DFT results

## hexagonal Hf4CN3 (P63mc, no. 186)
DFT-r2SCAN results
density ρ: 13.46 g/cc
energy relative to competing phases: 17 meV per atom
cohesive energy per atom: 7.65 eV per atom
DOS(E_F): 0.23 per eV per atom

## Po2Te3 (R-3m)
r2SCAN+rVV10 results
density ρ: 7.91 g/cc
energy relative to competing phases: 30 meV per atom
cohesive energy per atom: 2.46 eV per atom
DOS(E_F): 0.54 per eV per atom

## triclinic InPSe2S2 (P-1, no. 2)
r2SCAN+rVV10 results
density ρ: 4.13 g/cc
cohesive energy per atom: 3.35 eV per atom

## Li6SnGeSb6Te14 (R3)
DFT-r2SCAN results
density ρ: 5.57 g/cc
energy relative to competing phases: 23 meV per atom
cohesive energy per atom: 2.73 eV per atom

## orthorhombic TiS2 (Cmce, no. 64)
rev-vdW-DF2 results
density ρ: 3.18 g/cc
energy relative to competing phases: 12 meV per atom
experiment: TiS2 (P-3m1): density = 3.22 g/cm³ (293 K)

## cubic TiTaCoNi (F-43m, no. 216)
DFT-r2SCAN results
density ρ: 10.33 g/cc
energy relative to competing phases: 122 meV per atom
cohesive energy per atom: 5.71 eV per atom
DOS(E_F): 0.75 per eV per atom

## InAsF6 (R-3)
r2SCAN+rVV10 results
density ρ: 4.37 g/cc
energy relative to competing phases: 284 meV per atom
cohesive energy per atom: 3.63 eV per atom

## rhombohedral LiMoN2 (R3m, no. 160)
DFT-r2SCAN results
density ρ: 5.62 g/cc
energy relative to competing phases: 133 meV per atom
DOS(E_F): 0.59 per eV per atom

## chalcopyrite CuAlS2
DFT-r2SCAN results
density ρ: 3.50 g/cc
cohesive energy per atom: 4.32 eV per atom
experiment: density = 3.47 g/cm³ (chalcopyrite)

## L12 LuAl3 (Pm-3m)
DFT-r2SCAN results
density ρ: 5.89 g/cc
energy relative to competing phases: -35 meV per atom
cohesive energy per atom: 4.22 eV per atom
DOS(E_F): 0.30 per eV per atom

## rhombohedral KSrI3 (R3c, no. 161)
DFT-r2SCAN results
density ρ: 3.48 g/cc
energy relative to competing phases: 18 meV per atom
cohesive energy per atom: 3.13 eV per atom

## rhombohedral BaPbTi2O6 (R3m, no. 160)
DFT-r2SCAN results
density ρ: 6.97 g/cc
energy relative to competing phases: 8 meV per atom
cohesive energy per atom: 6.09 eV per atom

## cubic CsHg2F6 (Fm-3m, no. 225)
DFT-r2SCAN results
density ρ: 6.18 g/cc
energy relative to competing phases: 31 meV per atom
cohesive energy per atom: 2.56 eV per atom
DOS(E_F): 0.26 per eV per atom

## orthorhombic LuRuB2 (Pnma, no. 62)
DFT-r2SCAN results
density ρ: 10.38 g/cc
cohesive energy per atom: 6.43 eV per atom
DOS(E_F): 0.575 per eV per atom

## Y4BS3 (Pm-3m)
DFT-PBEsol results
density ρ: 4.83 g/cc
energy relative to competing phases: 54 meV per atom
DOS(E_F): 0.24 per eV per atom

## cubic In3S4 (Fd-3m, no. 227)
DFT-r2SCAN results
density ρ: 4.65 g/cc
energy relative to competing phases: 74 meV per atom
cohesive energy per atom: 3.39 eV per atom
DOS(E_F): 0.32 per eV per atom

## tetragonal HgAs2 (P43212, no. 96)
DFT-r2SCAN results
density ρ: 7.35 g/cc
cohesive energy per atom: 2.07 eV per atom

## orthorhombic ZnBe2O3 (Cmc21, no. 36)
DFT-r2SCAN results
density ρ: 4.44 g/cc
energy relative to competing phases: 21 meV per atom
cohesive energy per atom: 5.44 eV per atom

## tetragonal ZnAl2SnN4 (P-42m, no. 111)
DFT-r2SCAN results
density ρ: 5.16 g/cc
energy relative to competing phases: 34 meV per atom
cohesive energy per atom: 4.71 eV per atom

## BiScO4 (Cmmm)
DFT-r2SCAN results
density ρ: 6.83 g/cc
energy relative to competing phases: 22 meV per atom
cohesive energy per atom: 5.08 eV per atom

## orthorhombic YRuBe2B2 (Pbam, no. 55)
DFT-r2SCAN results
density ρ: 5.69 g/cc
energy relative to competing phases: 178 meV per atom
cohesive energy per atom: 5.44 eV per atom
DOS(E_F): 0.25 per eV per atom

## orthorhombic CuInSeS (I212121, no. 24)
DFT-r2SCAN results
density ρ: 5.26 g/cc
energy relative to competing phases: 5 meV per atom
cohesive energy per atom: 3.54 eV per atom

## monoclinic TaOCl3 (P21/m, no. 11)
r2SCAN+rVV10 results
density ρ: 4.07 g/cc
cohesive energy per atom: 5.05 eV per atom

## K6Na2BaPdSc4O12 (P-1)
DFT-r2SCAN results
density ρ: 3.85 g/cc
energy relative to competing phases: 79 meV per atom
cohesive energy per atom: 4.83 eV per atom